First-principles data

## zinc sulfide (P63mc, hexagonal), WZ, (0001)[1-100] shear loading, other σ_ij = 0
r2SCAN results
interatomic distance of the most elongated Zn-S neighbor pair at 0% applied shear strain: 2.338 Å
interatomic distance of the most elongated Zn-S neighbor pair at 1.4% applied shear strain: 2.339 Å
interatomic distance of the most elongated Zn-S neighbor pair at 3.5% applied shear strain: 2.340 Å
interatomic distance of the most elongated Zn-S neighbor pair at 7% applied shear strain: 2.343 Å
interatomic distance of the most elongated Zn-S neighbor pair at 10.5% applied shear strain: 2.351 Å
interatomic distance of the most elongated Zn-S neighbor pair at 14% applied shear strain: 2.361 Å